Q: What does r2SCAN give for ZnRuTi2 in P4/mmm?
A: The N_3d(EF) of Ti in states/(eV·Ti atom) is 0.52, the N_4d(EF) of Ru in states/(eV·Ru atom) is 0.10 and the N_3d(EF) of Zn in states/(eV·Zn atom) is 0.009.

Q: What does r2SCAN give for AlTaY in P4/nmm?
A: The N_4d(EF) of Y in states/(eV·Y atom) is 0.54, the N_5d(EF) of Ta in states/(eV·Ta atom) is 0.62 and the N_3p(EF) of Al in states/(eV·Al atom) is 0.22.

Q: What does r2SCAN+rVV10 give for La10Sb3Se7 in C2/m?
A: The N_5d(EF) of La in states/(eV·La atom) is 0.72, the N_4f(EF) of La in states/(eV·La atom) is 0.16, the N_5s(EF) of Sb in states/(eV·Sb atom) is 0.003, the N_5p(EF) of Sb in states/(eV·Sb atom) is 0.11 and the N_4p(EF) of Se in states/(eV·Se atom) is 0.054.

Q: What does r2SCAN give for InRhMg2 in P6_3/mmc?
A: The N_4d(EF) of Rh in states/(eV·Rh atom) is 0.63, the N_5s(EF) of In in states/(eV·In atom) is 0.078 and the N_5p(EF) of In in states/(eV·In atom) is 0.87.